SiO₂ on the polar planes of GaN, N vacancy with added F (charge +2; 1.4 Å into the GaN from the interface at the Ga face (0001) of GaN; nearest its centre are F at 0.0 Å, Ga at 2.1 Å and Ga at 2.1 Å) in a stack; PBEsol on HSE06 geometries (remark: atoms' shifts narrowly missed their lab check; one small model of the interface); initial-state N 1s binding-energy shift caused by the defect (mean over 2 atoms 3.1 Å from the defect's centre, the 3rd highest in value of 3 sorts there) 0.82 eV; initial-state N 1s binding-energy shift caused by the defect (mean over 2 atoms 3.1 Å from the defect's centre, the 2nd highest in value of 3 sorts there) 0.91 eV; initial-state N 1s binding-energy shift caused by the defect (one atom 3.1 Å from the defect's centre, the highest in value of 3 sorts there) 1.21 eV; initial-state N 1s binding-energy shift caused by the defect (one atom 3.2 Å from the defect's centre) 0.88 eV; initial-state N 1s binding-energy shift caused by the defect (one atom 3.3 Å from the defect's centre) 1.04 eV; initial-state N 1s binding-energy shift caused by the defect (one atom 3.4 Å from the defect's centre, the lower in value of 2 sorts there) 0.76 eV
fluorinated monoclinic HfO₂(1̄11) with 18.3 × 10¹⁴ F atoms/cm², one impact of a neutral 50 eV Ar atom, polar angle 75° from the surface normal, flight line 1.62 Å from F 0.6 Å over the top and 1.93 Å from F 1.8 Å over the top, slab temperature 0 K, depth = distance below the highest host atom, negative if above; r²SCAN molecular dynamics (remark: one trajectory, not a mean); gain in potential energy (at 25.9 fs) 0.35 eV; gain in potential energy (at 30.1 fs) 0.58 eV; gain in potential energy (at 51.8 fs) 2.70 eV; gain in potential energy (at 70.3 fs) 8.03 eV; gain in potential energy (at 88.8 fs) 6.26 eV; gain in potential energy (at 113 fs) 7.09 eV
polar orthorhombic (Pca21) ZrO2 with Mg on 6.25% of the cation sites and compensating vacancies on 3.12% of the O sites, clamped to the polar phase's (111) plane at 0% biaxial strain, in its own lowest orientation, one quasi-random Zr30Mg2O62 cell; r²SCAN+rVV10; volume per cation site 33.68 Å³; mean in-plane stress (positive if tensile) -1.2 GPa
reaction SiCH3* → CH3* + Si* on Si-terminated HfSi(210) (axes b < c < a); optB88-vdW//rev-vdW-DF2 (remark: not checked against measurements); reaction energy (each species adsorbed separately) 0.23 eV
O vacancy with added N near the amorphous HfO₂/amorphous Al₂O₃ interface, distance from interface 1 into the amorphous Al₂O₃: 0.1 Å; HISS (remark: one site in one model; a metastable level in HSE06; the same calculation in HSE06 missed its lab check); transition level above valence band of amorphous HfO2 (+1/0) 3.13 eV
the gas-phase protolysis BCl3 + (CH3)3CNH2 → BCl2NHC(CH3)3 + HCl; ωB97X-D3(BJ); activation entropy at 298 K and 1 bar (from separated reactants, singlet path) -166.7 J/(mol K); zero-point contribution to the activation enthalpy (from separated reactants, singlet path) -2.7 kJ/mol
alpha-quartz SiO₂, V_O-Hᵢ, spin magnetic moments of 1 and 0 μB in charge states 0 and -1, respectively, metastable in charge state 0; r²SCAN + one-dimensional multiphonon theory with HSE06 coupling (remark: one charge is never the lowest (negative U); one vibration describes it poorly; the carrier moves to other atoms on the way, and a lower barrier may exist; other routes probably dominate; such values missed their lab check badly, and real capture can be far faster); direct multiphonon capture cross-section at 300 K (hole capture at charge -1) 4e-21 cm²
amorphous Ga-Zn-O with Ga:Zn = 1:1, O atom (neighbours Ga at 1.80 Å (which has 4 O), Zn at 1.93 Å (4 O), Zn at 1.93 Å (4 O); 3.3 Å from the defect) at an O vacancy holding one H (charge -1; as H on metal; the missing O was bonded to 2 Ga and 1 Zn; nearest metals Ga at 1.9 Å, Zn at 2.1 Å, Ga at 2.6 Å, Zn at 3.0 Å and Zn at 3.1 Å); HSE06 on r²SCAN geometries (remark: such values missed their lab check; a learned potential made the glass; metals trap two of the electrons); quadrupole coupling C_Q of ¹⁷O -5.34 MHz; field-gradient asymmetry η 0.68